Simulation summary

Within r2SCAN+rVV10//rev-vdW-DF2, the reaction C2H2* → 2 CH* on Al-terminated NiAl(100) (remark: the same calculation in rev-vdW-DF2 missed its lab check) is found to have an activation barrier relative to the adsorbed reactant of 1.96 eV and a transition-state energy relative to the gas-phase reactant of -1.24 eV.

diffusion of N interstitials along the Σ5 (310) symmetric tilt boundary with [001] tilt axis in CsCl-type RuAl was studied in r2SCAN meta-GGA (remark: not checked against measurements), where its defect formation energy at the boundary minus that of the same defect in bulk RuAl equals -0.65 eV.

Within PBEsol on HSE06 geometries, a N–N defect pair (N_O–N_O) in InGaZnO4 (IGZO) [P2/m, No. 10] (Ga and Zn ordered in rows, charge +2, spin 1, on the O site with 2 Ga and 2 Zn at a mean 1.99 Å and the O site with 3 In and 1 Zn at a mean 2.12 Å, about C1 symmetry, nucleus: Zn with 3 O at 1.89 to 2.02 Å and 2 N at 2.01 to 2.19 Å, 2.01 Å from the atom with the most spin) (remark: the ground state is unsure; the isotropic part lacks core polarization) is found to have a ⁶⁷Zn Fermi contact parameter a of -6.05 MHz and a ⁶⁷Zn anisotropic hyperfine constant b (A∥ = a + 2b) of 3.22 MHz.

Within r2SCAN+rVV10, the band of the symmetric N-C stretch of CH3 bonded to N (one mode per cell) at the reacting site after the step SiMe3(NMe2) → SiMe3* + NMe2* on bare Cu(110) (1.1 nm² cell) (remark: the product may have lower forms) is found to have a bond length averaged over the stretching bonds of 1.462 Å and a Cartesian interatomic force constant along the bond of 18.6 eV/Å².

Within r2SCAN on HSE06 geometries, Si on Zr's site next to Si on Zr's site in monoclinic ZrO2 [P21/c] (charge -1, spin 1/2, about C1 symmetry, nucleus: O with 4 Zr at 2.14 to 2.29 Å, 3.91 Å from the atom with the most spin) (remark: this charge is never the stable one) is found to have a ¹⁷O quadrupole coupling constant of -0.98 MHz and a spin density integrated over the atom's Voronoi cell of 0.040 electrons.

A Ga–Cr defect pair (Ga_Si–Cr_i) in Si (silicon) (charge 0, spin 5/2, about C3v symmetry, nucleus: Si with 4 Si at 2.35 to 2.36 Å, 4.55 Å from the atom with the most spin, mean of 3 alike) was studied in HSE06 hybrid DFT (remark: the isotropic part lacks core polarization), where its ²⁹Si a_iso equals -2.68 MHz and its A_dip(²⁹Si) (A∥ = A_iso + 2A_dip) equals -0.19 MHz.

Within ωB97M-V/C-PCM//B3LYP-D4, the reaction in water in which H2O2, acting with HCl, oxidizes the Ge–Si bond of GeH(SiH3)2-SiH3 (a molecular model of SiGe) (3 further explicit waters, etchant at 1 mol/L, its parts already together, one-step oxidation) (remark: this method missed its lab check; the change with temperature is unreliable; another saddle is lower in this method; ωB97M-V's barriers for Ge and SiGe are far above those from measured etch rates) is found to have a log10 of the pseudo-first-order Eyring rate constant per bond in s⁻¹ at 80 °C and 1 mol/L preassociated etchant of -11.1.

the decomposition of surface-bound MoO2I2 to surface-bound MoOI2 and O on Mo(110) with 14.3 coadsorbed Al atoms per nm² (1.12 nm² cell) was studied in harmonic transition-state theory on rev-vdW-DF2 (remark: this method missed its lab check on clean surfaces' barriers; it may split as it lands; may be too fast, as any rise to the separated fragments isn't counted), where its log₁₀ of the forward rate constant k_f (s⁻¹) at 200 °C equals 7.0, its log₁₀ of the forward rate constant k_f (s⁻¹) at 300 °C equals 8.0 and its log₁₀ of the forward rate constant k_f (s⁻¹) at 400 °C equals 8.7.

Within transition-state theory on HSE06-D3(BJ)//r2SCAN+rVV10, the reaction SiH(NMe2)3 → SiH(NMe2)2* + NMe2* (dissociative adsorption) on bare wurtzite ZnO(10-10) (1.34 nm² cell) (remark: r2SCAN+rVV10 missed its lab check on barriers; a lower path may exist; crowded by its periodic images; the saddle may be that of another motion) is found to have a lg(k/s⁻¹), adsorbed state → TS, at 100 °C of 8.5, a lg(k/s⁻¹), adsorbed state → TS, at 200 °C of 9.4, a lg(k/s⁻¹), adsorbed state → TS, at 300 °C of 10.1 and a lg(k/s⁻¹), adsorbed state → TS, at 400 °C of 10.5.

Within r2SCAN with HSE06 band edges, Mn replacing Ta (Mn_Ta) in LiNbO3-type lithium tantalate (remark: such peaks were too low in GaN; this method missed its lab check on levels) is found to have a luminescence band maximum for radiative capture of a hole by the defect with charge -2 of 2.24 eV.

Within r2SCAN meta-GGA, Cl occupying the Co site at the Σ9 (221)[1-10] symmetric tilt grain boundary of fluorite-type CoSi2 (one solute atom per 1.27 nm²) (remark: not checked against measurements) is found to have a solute binding energy at the most stable site relative to a substitutional site in bulk CoSi2, negative if bound of 0.02 eV.

Within rev-vdW-DF2, the band of the Si-O stretch of OH bonded to Si (mixed with the bend of OH bonded to Si; the higher in wavenumber of 2 such; one mode per cell) at the reacting site before the step O-H* + O-Ru(C5H5)* → (O)2Ru* + CpH (earlier: RuCp2 binds at O-H and loses Cp as CpH) on amorphous SiO2 with a surface OH density of 4.1 nm⁻² (1.5 nm² cell) (remark: such values missed their lab check in r2SCAN+rVV10; one small patch, and a learned potential made the glass) is found to have a harmonic frequency of 1039 cm^-1.